[r2SCAN+rVV10] CdHg2ZnTe4 in P-4m2, neutral Te interstitial, 32-atom cell, from the pure elements: formation enthalpy = 1.59 eV
[r2SCAN] SrZn2P2 in No. 164, neutral zinc vacancy (V_Zn), 30-atom cell, from the pure elements: formation enthalpy = 2.72 eV
[PBEsol] Rh2Cd5 in Pbam, neutral Cd vacancy (site 3 of 3), 28-atom cell, Rh-rich: formation enthalpy = 1.00 eV
[PBEsol] LaAl2Si2 in No. 164, neutral antisite aluminum on the silicon sublattice (Al_Si), 45-atom cell, from the pure elements: formation enthalpy = 0.94 eV
[r2SCAN] Zr2BTe in No. 194, neutral boron vacancy (V_B), 32-atom cell, from the pure elements: formation enthalpy = 2.02 eV
[PET-OMAD-S (machine-learned potential)] TiPd5Sb in No. 123, neutral antisite palladium on the antimony sublattice (Pd_Sb), 28-atom cell, from the pure elements: formation enthalpy = 1.71 eV
[r2SCAN] ScPt7 in No. 225, neutral scandium vacancy (V_Sc), 32-atom cell, Pt-rich: formation enthalpy = -0.33 eV
[r2SCAN] BaPdP in P213, neutral P vacancy, 24-atom cell, from the pure elements: formation enthalpy = 2.87 eV
[LDA] InGaSTe in No. 6, neutral indium vacancy (V_In) (next to 1 In and 3 Te), 32-atom cell, from the pure elements (remark: doubtful: it includes the strain energy of another functional's geometry): formation enthalpy = 2.48 eV
[r2SCAN] Nb2CSSe, neutral selenium vacancy (V_Se) in a sheet, 35-atom cell, from the pure elements: formation enthalpy = 1.64 eV
[r2SCAN] MgAu5Cu4 in No. 123, neutral magnesium vacancy (V_Mg), 40-atom cell, from the pure elements: formation enthalpy = 1.90 eV
[SCAN+rVV10] In3PAs2 in P3m1, neutral As vacancy (site 1 of 4), 48-atom cell, from the pure elements (remark: doubtful: it includes the strain energy of another functional's geometry): formation enthalpy = 2.59 eV